[HSE06] LuAg4 [C2/m, monoclinic], neutral Lu vacancy, 30 atoms/cell: D(E) averaged from about 0.4 eV below to about 0.4 eV above E_F = 0.299 states/eV per atom
[optPBE-vdW] MnCo3Pt7Ni5 [Imm2], Al substituting for Pt (site 4 of 7), 14.3% Al: D(E) averaged from about 0.4 eV below to about 0.4 eV above E_F = 1.252 states/eV per atom, near-E_F spin polarization = -31.64 %, net spin magnetization integrated over the cell = 11.23 μB, maximum local spin moment = 2.822 μB
[HSE06] Mg5Y6Bi [Immm, orthorhombic]: D(E) averaged from about 0.4 eV below to about 0.4 eV above E_F = 0.607 states/eV per atom
[HSE06] PuRu3C [Pm-3m]: D(E) averaged from about 0.4 eV below to about 0.4 eV above E_F = 0.320 states/eV per atom, near-E_F spin polarization = 11.13 %, maximum local spin moment = 4.200 μB
[r2SCAN] La7Ir2Te2 [Imm2, orthorhombic]: D(E) averaged from about 0.4 eV below to about 0.4 eV above E_F = 0.962 states/eV per atom
[TM] Zr2CrTi2Mn [Cmcm, orthorhombic]: D(E) averaged from about 0.4 eV below to about 0.4 eV above E_F = 1.091 states/eV per atom
[PBEsol] Ba3FeSn2O9 [P-3m1, trigonal]: D(E) averaged from about 0.4 eV below to about 0.4 eV above E_F = 0.153 states/eV per atom, near-E_F spin polarization = 18.41 %, maximum local spin moment = 3.105 μB
[BEEF-vdW] Hf3Zr5N8 [P3m1, trigonal], Ta dopant on a Zr site (site 2 of 5), 6.67% Ta substitution: D(E) averaged from about 0.4 eV below to about 0.4 eV above E_F = 0.275 states/eV per atom
[HSE03] TaWMo5 [I4mm], Hf substituting for Mo (site 1 of 5), 1 in 25: D(E) averaged from about 0.4 eV below to about 0.4 eV above E_F = 0.406 states/eV per atom
[r2SCAN] Zr3MoSi2 [Pmc21], Mn substituting for Mo, 1 in 4: D(E) averaged from about 0.4 eV below to about 0.4 eV above E_F = 0.653 states/eV per atom, near-E_F spin polarization = 2.55 %, net spin magnetization integrated over the cell = 0.903 μB, maximum local spin moment = 3.479 μB
[PBEsol] Hf2MnCo3 [R-3m, rhombohedral], Cu dopant on a Co site, on 1 of 12 sublattice sites: D(E) averaged from about 0.4 eV below to about 0.4 eV above E_F = 1.079 states/eV per atom, near-E_F spin polarization = -1.24 %, net spin magnetization integrated over the cell = 11.29 μB, maximum local spin moment = 1.975 μB
[PBEsol] Fe2TlSnO6 [R3, rhombohedral], Mn dopant on a Fe site (site 2 of 2), on 1 of 8 sublattice sites: D(E) averaged from about 0.4 eV below to about 0.4 eV above E_F = 0.474 states/eV per atom, near-E_F spin polarization = 5.22 %, net spin magnetization integrated over the cell = 1.227 μB, maximum local spin moment = 3.693 μB
[HSE06] Be8Hf3Zr [Fmmm, orthorhombic]: D(E) averaged from about 0.4 eV below to about 0.4 eV above E_F = 0.441 states/eV per atom, E_mix (ref. Be2Hf and Be2Zr, both P6/mmm) = 0.330 meV atom⁻¹
[r2SCAN] Ba3Ru2O7 [I4/mmm], neutral Ba vacancy (9-fold site), 24-atom cell: D(E) averaged from about 0.4 eV below to about 0.4 eV above E_F = 0.228 states/eV per atom, near-E_F spin polarization = -64.15 %, maximum local spin moment = 1.541 μB
[HSE03] VW5N6 [P-6m2, hexagonal], C dopant on a N site (site 1 of 3), on 1 of 24 sublattice sites: D(E) averaged from about 0.4 eV below to about 0.4 eV above E_F = 0.421 states/eV per atom
[PBEsol] Mg3Au2In [Pmc2_1, orthorhombic], neutral In vacancy, 24 atoms/cell: D(E) averaged from about 0.4 eV below to about 0.4 eV above E_F = 0.334 states/eV per atom